cubic yttrium(III) oxide in Ia-3, No. 206, Bi incorporated on the Y sublattice (Bi_Y), charge +2, on the Y site with 6 O at 2.28 Å, atom: Bi with 6 O at 2.14 Å, part of the defect
functional: PBEsol ΔSCF on r2SCAN geometries
remark: such values missed their lab check, which had only other elements; the frozen core may make Bi's shifts too large; less sure, as charge may have moved towards the hole
Bi 4f BE shift referenced to the bismuth-on-yttrium defect with charge 0: 1.07 eV

α-germanium, substitutional Si atom neighboring a substitutional Bi atom (Si_Ge–Bi_Ge), at the measured lattice, charge +1, atom: Bi with 1 Si at 2.64 Å and 3 Ge at 2.69 Å, part of the defect
functional: HSE06 ΔSCF on r2SCAN geometries
remark: such values missed their lab check, which had only other elements; one k-point can split like atoms by about 0.3 eV; the frozen core may make Bi's shifts too large
Bi 4f BE shift referenced to the bismuth-on-germanium defect with charge +1: 0.03 eV